La4CoAu2 (space group C2/m) by r2SCAN meta-GGA => electrons per atom (filled shells, La 5d) 2.2, band centre from the Fermi level (filled shells, La 5d) -1.76 eV, electrons per atom (filled shells, La 4f) 0.2, band centre from the Fermi level (filled shells, La 4f) -1.60 eV, electrons per atom (filled shells, Co 3d) 8.0, band centre from the Fermi level (filled shells, Co 3d) -1.68 eV
Co4GaS8 (space group F-43m) by r2SCAN meta-GGA => electrons per atom (filled shells, Co 3d) 7.6, band centre from the Fermi level (filled shells, Co 3d) -1.68 eV, electrons per atom (filled shells, Ga 4s) 1.0, band centre from the Fermi level (filled shells, Ga 4s) -8.29 eV, electrons per atom (filled shells, Ga 4p) 1.7, electrons per atom (filled shells, S 3p) 4.5
barium silver gallium germanide (Ba2Ag3GaGe4) (space group P-4m2) by r2SCAN meta-GGA => electrons per atom (filled shells, Ga 4p) 2.2, band centre from the Fermi level (filled shells, Ga 4p) -3.91 eV, electrons per atom (filled shells, Ge 4s) 1.6, band centre from the Fermi level (filled shells, Ge 4s) -8.19 eV, electrons per atom (filled shells, Ge 4p) 3.2, band centre from the Fermi level (filled shells, Ge 4p) -2.50 eV
strontium rhodium silicide (SrRh4Si3) (space group P4/mmm) by r2SCAN meta-GGA => electrons per atom (filled shells, Rh 4d) 8.4, band centre from the Fermi level (filled shells, Rh 4d) -2.86 eV, electrons per atom (filled shells, Si 3p) 2.8, band centre from the Fermi level (filled shells, Si 3p) -3.69 eV
Sc3SiC3 (space group Cmcm) by r2SCAN meta-GGA => electrons per atom (filled shells, Sc 3d) 1.7, electrons per atom (filled shells, Si 3p) 2.5, electrons per atom (filled shells, C 2p) 3.6, band centre from the Fermi level (filled shells, C 2p) -2.49 eV
LiMg(NH3)2(BH4)3 (space group P6_3/m) by r2SCAN meta-GGA => electrons per atom (filled shells, B 2p) 2.8, band centre from the valence band top (filled shells, B 2p) -0.93 eV, electrons per atom (filled shells, N 2p) 4.4, band centre from the valence band top (filled shells, N 2p) -3.82 eV, electrons per atom (filled shells, H 1s) 0.8, band centre from the valence band top (filled shells, H 1s) -2.77 eV
Ba3Ni intermetallic (space group Cmcm) by r²SCAN+rVV10 => electrons per atom (filled shells, Ba 5p) 6.0, band centre from the Fermi level (filled shells, Ba 5p) -14.25 eV, electrons per atom (filled shells, Ni 3d) 9.2, band centre from the Fermi level (filled shells, Ni 3d) -1.31 eV
LiPaCS (space group R-3m) by r2SCAN meta-GGA => electrons per atom (filled shells, Pa 6d) 2.7, electrons per atom (filled shells, Pa 5f) 1.6, band centre from the valence band top (filled shells, Pa 5f) -1.69 eV, electrons per atom (filled shells, C 2p) 2.8, band centre from the valence band top (filled shells, C 2p) -1.96 eV, electrons per atom (filled shells, S 3p) 4.9
BaTe2O6 (space group Cmcm) by r2SCAN meta-GGA => electrons per atom (filled shells, O 2p) 5.1, band centre from the valence band top (filled shells, O 2p) -2.86 eV
Pt2Sn3 intermetallic (space group P6_3/mmc) by r2SCAN meta-GGA => electrons per atom (filled shells, Pt 5d) 9.0, band centre from the Fermi level (filled shells, Pt 5d) -3.92 eV, electrons per atom (filled shells, Sn 5s) 1.5, band centre from the Fermi level (filled shells, Sn 5s) -7.66 eV, electrons per atom (filled shells, Sn 5p) 2.5, band centre from the Fermi level (filled shells, Sn 5p) -3.98 eV
TiNiZn2 intermetallic (space group F-43m) by r2SCAN meta-GGA => electrons per atom (filled shells, Ti 3d) 3.4, band centre from the Fermi level (filled shells, Ti 3d) -1.74 eV, electrons per atom (filled shells, Ni 3d) 8.9, band centre from the Fermi level (filled shells, Ni 3d) -1.94 eV, electrons per atom (filled shells, Zn 3d) 9.9, band centre from the Fermi level (filled shells, Zn 3d) -7.47 eV
LaFe10Si2 (space group Immm) by r2SCAN meta-GGA => electrons per atom (filled shells, La 5d) 2.7, band centre from the Fermi level (filled shells, La 5d) -2.72 eV, electrons per atom (filled shells, La 4f) 0.2, band centre from the Fermi level (filled shells, La 4f) -1.86 eV, electrons per atom (filled shells, Fe 3d) 6.8, band centre from the Fermi level (filled shells, Fe 3d) -2.56 eV
Hf5AgSn3 intermetallic (space group P6_3/mcm) by r2SCAN meta-GGA => electrons per atom (filled shells, Hf 5d) 3.2, band centre from the Fermi level (filled shells, Hf 5d) -1.97 eV, electrons per atom (filled shells, Ag 4d) 9.7, band centre from the Fermi level (filled shells, Ag 4d) -5.62 eV, electrons per atom (filled shells, Sn 5s) 1.3, band centre from the Fermi level (filled shells, Sn 5s) -8.13 eV
Nb3PN (space group Cmcm) by r2SCAN meta-GGA => electrons per atom (filled shells, Nb 4d) 4.0, band centre from the Fermi level (filled shells, Nb 4d) -3.20 eV, electrons per atom (filled shells, P 3p) 3.5, band centre from the Fermi level (filled shells, P 3p) -5.30 eV, electrons per atom (filled shells, N 2p) 4.0, band centre from the Fermi level (filled shells, N 2p) -6.05 eV
lanthanum gallium silicide (La2GaSi) (space group P2_1/m) by r2SCAN meta-GGA => electrons per atom (filled shells, La 5d) 2.1, band centre from the Fermi level (filled shells, La 5d) -1.65 eV, electrons per atom (filled shells, La 4f) 0.1, band centre from the Fermi level (filled shells, La 4f) -1.33 eV, electrons per atom (filled shells, Ga 4s) 1.1, band centre from the Fermi level (filled shells, Ga 4s) -6.08 eV
ScTi2Co9 (space group R-3m) by r2SCAN meta-GGA => electrons per atom (filled shells, Sc 3d) 1.9, band centre from the Fermi level (filled shells, Sc 3d) -2.46 eV, electrons per atom (filled shells, Ti 3d) 2.9, band centre from the Fermi level (filled shells, Ti 3d) -2.24 eV, electrons per atom (filled shells, Co 3d) 7.8, band centre from the Fermi level (filled shells, Co 3d) -2.86 eV
zinc iron iodide (ZnFeI4) (space group I-4) by r²SCAN+U+rVV10 => electrons per atom (filled shells, Zn 3d) 10, band centre from the valence band top (filled shells, Zn 3d) -6.23 eV, electrons per atom (filled shells, Fe 3d) 6.3, band centre from the valence band top (filled shells, Fe 3d) -3.97 eV, electrons per atom (filled shells, I 5p) 5.5, band centre from the valence band top (filled shells, I 5p) -1.63 eV
HfZr2Ni2Pd2Sb4 (space group Pm) by r2SCAN meta-GGA => electrons per atom (filled shells, Pd 4d) 9.3, band centre from the Fermi level (filled shells, Pd 4d) -3.60 eV, electrons per atom (filled shells, Sb 5s) 1.5, band centre from the Fermi level (filled shells, Sb 5s) -10.39 eV, electrons per atom (filled shells, Sb 5p) 3.6, band centre from the Fermi level (filled shells, Sb 5p) -3.83 eV
Ba3Te4O11 (space group P-1) by r2SCAN meta-GGA => electrons per atom (filled shells, Ba 5p) 5.9, band centre from the valence band top (filled shells, Ba 5p) -10.43 eV, electrons per atom (filled shells, Te 5s) 1.3, band centre from the valence band top (filled shells, Te 5s) -7.93 eV, electrons per atom (filled shells, Te 5p) 2.0, band centre from the valence band top (filled shells, Te 5p) -3.83 eV
cesium molybdenum oxide (Cs2Mo3O10) (space group C2/c) by r2SCAN meta-GGA => electrons per atom (filled shells, Cs 5p) 6.0, band centre from the valence band top (filled shells, Cs 5p) -5.45 eV, electrons per atom (filled shells, Mo 4d) 3.4, band centre from the valence band top (filled shells, Mo 4d) -3.50 eV, electrons per atom (filled shells, O 2p) 4.7, band centre from the valence band top (filled shells, O 2p) -1.83 eV
Au3Bi4 intermetallic (space group C2/m) by r²SCAN+rVV10 => electrons per atom (filled shells, Au 5d) 9.6, band centre from the Fermi level (filled shells, Au 5d) -4.88 eV, electrons per atom (filled shells, Bi 6s) 1.9, band centre from the Fermi level (filled shells, Bi 6s) -10.98 eV, electrons per atom (filled shells, Bi 6p) 3.2, band centre from the Fermi level (filled shells, Bi 6p) -2.93 eV
sodium nickel ruthenium oxide (Na4NiRuO6) (space group C2) by r²SCAN+U => electrons per atom (filled shells, Ni 3d) 8.1, band centre from the valence band top (filled shells, Ni 3d) -3.32 eV, electrons per atom (filled shells, Ru 4d) 5.6, band centre from the valence band top (filled shells, Ru 4d) -4.05 eV, electrons per atom (filled shells, O 2p) 5.0, band centre from the valence band top (filled shells, O 2p) -2.65 eV
Nd2WO6 (space group P212121) by r2SCAN meta-GGA => electrons per atom (filled shells, Nd 5d) 1.1, band centre from the valence band top (filled shells, Nd 5d) -2.55 eV, electrons per atom (filled shells, W 5d) 3.0, band centre from the valence band top (filled shells, W 5d) -4.05 eV, electrons per atom (filled shells, O 2p) 4.9, band centre from the valence band top (filled shells, O 2p) -1.94 eV
CsRbPtTe2 (space group Imm2) by r²SCAN+rVV10 => electrons per atom (filled shells, Te 5s) 1.8, band centre from the valence band top (filled shells, Te 5s) -10.90 eV, electrons per atom (filled shells, Te 5p) 4.7, band centre from the valence band top (filled shells, Te 5p) -2.27 eV
CrAmTeO6 (space group P-31c) by r²SCAN+U => electrons per atom (filled shells, Te 5s) 0.7, band centre from the valence band top (filled shells, Te 5s) -10.90 eV, electrons per atom (filled shells, Te 5p) 1.2, band centre from the valence band top (filled shells, Te 5p) -7.11 eV, electrons per atom (filled shells, O 2p) 4.9, band centre from the valence band top (filled shells, O 2p) -4.24 eV
C4H9FeN2O2S (space group C2/m) by r²SCAN+rVV10 => electrons per atom (filled shells, C 2p) 3.0, band centre from the valence band top (filled shells, C 2p) -4.74 eV, electrons per atom (filled shells, O 2p) 3.9, band centre from the valence band top (filled shells, O 2p) -6.05 eV, electrons per atom (filled shells, S 3p) 4.2, band centre from the valence band top (filled shells, S 3p) -2.98 eV
calcium palladium aluminum silicide (CaPdAlSi2) (space group I-4m2) by r2SCAN meta-GGA => electrons per atom (filled shells, Pd 4d) 9.3, band centre from the Fermi level (filled shells, Pd 4d) -4.09 eV, electrons per atom (filled shells, Al 3p) 2.3, band centre from the Fermi level (filled shells, Al 3p) -4.74 eV, electrons per atom (filled shells, Si 3p) 3.3, band centre from the Fermi level (filled shells, Si 3p) -3.73 eV
ZrSiSb (space group P4/nmm) by r2SCAN meta-GGA => electrons per atom (filled shells, Zr 4d) 3.3, band centre from the Fermi level (filled shells, Zr 4d) -2.05 eV, electrons per atom (filled shells, Si 3p) 2.8, band centre from the Fermi level (filled shells, Si 3p) -2.97 eV, electrons per atom (filled shells, Sb 5s) 1.6, band centre from the Fermi level (filled shells, Sb 5s) -9.27 eV
PdAgAu4 intermetallic (space group P-1) by r2SCAN meta-GGA => electrons per atom (filled shells, Pd 4d) 9.5, band centre from the Fermi level (filled shells, Pd 4d) -2.09 eV, electrons per atom (filled shells, Ag 4d) 9.9, band centre from the Fermi level (filled shells, Ag 4d) -4.56 eV, electrons per atom (filled shells, Au 5d) 9.8, band centre from the Fermi level (filled shells, Au 5d) -4.18 eV
actinium magnesium osmium oxide (AcMgOsO6) (space group P312) by r2SCAN meta-GGA => electrons per atom (filled shells, Ac 6d) 1.0, band centre from the valence band top (filled shells, Ac 6d) -4.30 eV, electrons per atom (filled shells, Ac 5f) 0.4, band centre from the valence band top (filled shells, Ac 5f) -3.67 eV, electrons per atom (filled shells, Os 5d) 4.8, band centre from the valence band top (filled shells, Os 5d) -6.51 eV
rubidium chromium chloride (Rb2CrCl4) (space group I4/mmm) by r²SCAN+U+rVV10 => electrons per atom (filled shells, Rb 4p) 6.0, band centre from the Fermi level (filled shells, Rb 4p) -11.86 eV, electrons per atom (filled shells, Cr 3d) 4.6, band centre from the Fermi level (filled shells, Cr 3d) -2.96 eV, electrons per atom (filled shells, Cl 3p) 5.7, band centre from the Fermi level (filled shells, Cl 3p) -4.59 eV
copper tantalum fluoride (CuTaF6) (space group R-3) by r2SCAN meta-GGA => electrons per atom (filled shells, Cu 3d) 9.8, band centre from the valence band top (filled shells, Cu 3d) -0.44 eV, electrons per atom (filled shells, Ta 5d) 2.1, band centre from the valence band top (filled shells, Ta 5d) -8.37 eV, electrons per atom (filled shells, F 2p) 5.5, band centre from the valence band top (filled shells, F 2p) -7.06 eV